We ran r2SCAN meta-GGA on ordered Zr0.5Ti0.5Si [Pmc2_1, No. 26] and found that its mean density of states in a window of roughly ±0.2 eV centred on E_F is 0.257 states/eV per atom.
We ran RPBE on L12 NiAu3 [Pm-3m, No. 221] (+1.5% [110] uniaxial strain) (remark: doubtful) and found that its mean density of states in a window of roughly ±0.2 eV centred on E_F is 0.630 states/eV per atom and its ⟨v_F⟩ is 4.954 10⁵ m/s.
When a two-dimensional (2D) nanosheet of NbOS (both in-plane lattice constants changed by +2.4%) is calculated with GGA-PBEsol, the mean density of states in a window of roughly ±0.2 eV centred on E_F is 1.187 states/eV per atom, the E_strain is 19.68 meV per atom and the average in-plane stress σ_2D (+ tensile, − compressive) is 4.509 N/m.
We ran GGA-PBE on cubic perovskite RbBiO3 (cell parameters taken from CsBiO3) and found that its mean density of states in a window of roughly ±0.2 eV centred on E_F is 0.498 states/eV per atom.
When intermetallic TaTiRu3Co3 [P4mm, No. 99] is calculated with r2SCAN meta-GGA, the mean density of states in a window of roughly ±0.2 eV centred on E_F is 1.106 states/eV per atom.
When SnP [I4mm] is calculated with BLYP, the mean density of states in a window of roughly ±0.2 eV centred on E_F is 0.263 states/eV per atom and the ⟨v_F⟩ is 12.88 10⁵ m/s.
We ran WC on bcc Fe and found that its mean density of states in a window of roughly ±0.2 eV centred on E_F is 0.979 states/eV per atom, its ⟨v_F⟩ is 3.971 10⁵ m/s, its spin polarisation near the Fermi level is 46.44 % and its highest spin moment of any atom is 2.204 μB. Measurements on it find an ordered moment of 2.2 μB (for Fe, polarized neutron diffraction).
We ran GGA-PBEsol on intermetallic PdNiAgIn2 [P3m1, No. 156] ((0001) biaxial strain, ε_∥ = +1.5%, ε_⊥ = 0) and found that its mean density of states in a window of roughly ±0.2 eV centred on E_F is 0.525 states/eV per atom, its E_strain is 6.188 meV per atom and its average of the two in-plane principal stresses (tension taken as positive) is 3.677 GPa.
When InH2F [P4/mmm, No. 123] is calculated with GGA-PBEsol, the mean density of states in a window of roughly ±0.2 eV centred on E_F is 0.069 states/eV per atom.
When hafnium zirconium titanium nitride (Hf2ZrTiN4) [Cmmm, No. 65] (pressure: 2 GPa) is calculated with r2SCAN meta-GGA, the mean density of states in a window of roughly ±0.2 eV centred on E_F is 0.334 states/eV per atom.
We ran GGA-PBEsol on Hf2CN [R-3m, No. 166] ((0001) biaxial strain, ε = +1%) and found that its mean density of states in a window of roughly ±0.2 eV centred on E_F is 0.232 states/eV per atom, its E_strain is 4.010 meV per atom and its average of the two in-plane principal stresses (tension taken as positive) is 5.448 GPa.
When HfMoN2 [P-6m2] (at 12 GPa) is calculated with GGA-PBE, the mean density of states in a window of roughly ±0.2 eV centred on E_F is 0.267 states/eV per atom and the ⟨v_F⟩ is 2.461 10⁵ m/s.
When BiSbO2Te2 [Cmmm, No. 65] (pressure: 4.5 GPa) is calculated with PBE+D4, the mean density of states in a window of roughly ±0.2 eV centred on E_F is 0.332 states/eV per atom.
We ran GGA-PBE on Zr2AlN [P63/mmc] and found that its mean density of states in a window of roughly ±0.2 eV centred on E_F is 0.390 states/eV per atom.
We ran GGA-PBEsol on lithium iron niobium oxide (LiFeNb2O6) [Pmm2, No. 25] (pressure: 8 GPa) and found that its mean density of states in a window of roughly ±0.2 eV centred on E_F is 0.387 states/eV per atom, its spin polarisation near the Fermi level is -87.74 % and its highest spin moment of any atom is 3.181 μB.
We ran GGA-PBE on ordered NbAs0.25P0.75 [C2, No. 5] (remark: doubtful) and found that its mean density of states in a window of roughly ±0.2 eV centred on E_F is 0.126 states/eV per atom.
We ran BLYP on Y3Sc3FeSb2 [Amm2] (+2% uniaxial strain along [010], other dimensions held) and found that its mean density of states in a window of roughly ±0.2 eV centred on E_F is 1.134 states/eV per atom.
We ran TPSS on intermetallic TaNbFe4In2 [R-3m, No. 166] ((0001) biaxial strain, ε = +2.4%) (remark: doubtful) and found that its mean density of states in a window of roughly ±0.2 eV centred on E_F is 0.136 states/eV per atom.
When tungsten rhenium sulfide (WReS4) [Cm, No. 8] ((100) biaxial strain, ε = -1.5%) is calculated with r2SCAN+D3(BJ), the mean density of states in a window of roughly ±0.2 eV centred on E_F is 0.411 states/eV per atom, the E_strain is 4.998 meV per atom and the average of the two in-plane principal stresses (tension taken as positive) is -3.167 GPa.
When intermetallic Pd3Ag3Sn2 [Pm, No. 6] is calculated with GGA-PBEsol, the mean density of states in a window of roughly ±0.2 eV centred on E_F is 0.453 states/eV per atom.
When intermetallic AgIn2Sn2 [I4mm, No. 107] ((001) biaxial strain, ε_∥ = -2.25%, ε_⊥ = 0) is calculated with GGA-PBEsol, the mean density of states in a window of roughly ±0.2 eV centred on E_F is 0.441 states/eV per atom.
We ran GGA-PBEsol on hafnium titanium niobium nitride (HfTi2Nb2N5) [R-3m, No. 166] (+2.4% [11-20] uniaxial strain) and found that its mean density of states in a window of roughly ±0.2 eV centred on E_F is 0.374 states/eV per atom, its E_strain is 7.057 meV per atom and its uniaxial stress (tension positive) is 8.640 GPa.
We ran GGA-PBEsol on ThSbTe [P4/nmm, No. 129] ((001) biaxial strain, ε = +0.5%) and found that its mean density of states in a window of roughly ±0.2 eV centred on E_F is 0.481 states/eV per atom, its E_strain is 0.682 meV per atom and its average of the two in-plane principal stresses (tension taken as positive) is 0.720 GPa.
When titanium nitride (TiN) is calculated with AM05, the mean density of states in a window of roughly ±0.2 eV centred on E_F is 0.398 states/eV per atom, the G_H is 202.5 GPa, the Hill Young's modulus E_H is 495.4 GPa, the c11 is 640.3 GPa, the c12 is 127.2 GPa and the c44 is 172.8 GPa. In the lab, it shows a shear modulus of 210 GPa (polycrystal, 298 K), a Young's modulus of 440 GPa, a C11 of 625 GPa (cubic), a C12 of 171 GPa (cubic) and a C44 of 163 GPa (cubic).
When tantalum nickel hydride (TaNiH) [Amm2, No. 38] is calculated with PW91, the mean density of states in a window of roughly ±0.2 eV centred on E_F is 0.674 states/eV per atom and the ⟨v_F⟩ is 4.343 10⁵ m/s.
When monoclinic CoGe [C2/m] (+3% shear strain between [010] and [100]) is calculated with GGA-PBE, the mean density of states in a window of roughly ±0.2 eV centred on E_F is 0.577 states/eV per atom, the E_strain is 3.675 meV per atom and the shearing stress (τ) is 2.925 GPa.
When PdPt3Ge2Si2 [Pm, No. 6] is calculated with LAK, the mean density of states in a window of roughly ±0.2 eV centred on E_F is 0.231 states/eV per atom.
When W3TaSi5 [Cm] is calculated with LDA (VWN), the mean density of states in a window of roughly ±0.2 eV centred on E_F is 0.378 states/eV per atom.
When SbB3N4 [Pm, No. 6] is calculated with rev-vdW-DF2, the mean density of states in a window of roughly ±0.2 eV centred on E_F is 0.184 states/eV per atom.
We ran GGA-PBEsol on a two-dimensional (2D) nanosheet of vanadium sulfide (VS2) (-0.75% uniaxial strain along the shortest lattice vector) and found that its mean density of states in a window of roughly ±0.2 eV centred on E_F is 0.568 states/eV per atom, its spin polarisation near the Fermi level is -9.58 %, its highest spin moment of any atom is 0.672 μB, its E_strain is 0.604 meV per atom and its uniaxial stress as force per unit width (positive for tension) is -0.732 N/m.
We ran DFT-LDA on cubic TaC and found that its mean density of states in a window of roughly ±0.2 eV centred on E_F is 0.310 states/eV per atom and its ⟨v_F⟩ is 9.647 10⁵ m/s.
We ran optB86b-vdW on intermetallic Ti7Nb2 [P-6m2, No. 187] and found that its mean density of states in a window of roughly ±0.2 eV centred on E_F is 1.316 states/eV per atom.